Calculated properties

With r2SCAN, we obtain for Sr3AgAu2 (Cmmm) a ρλ along the worst axis of 12.5 ×10⁻¹⁶ Ω m².
With r2SCAN, we obtain for monoclinic MgGa5 (Cm) an imaginary part of the dielectric constant due to interband transitions at 3 eV of 6.5 and an imaginary part of the dielectric constant due to interband transitions at 5 eV of 1.3.
With r2SCAN, we obtain for TiCuZnIn (Pmmm) a mean atomic volume of 16.0 Å3/atom.
Calculations on orthorhombic PtSc6S4 (Cmcm) with r2SCAN yield a bulk modulus B_0 of 102 GPa.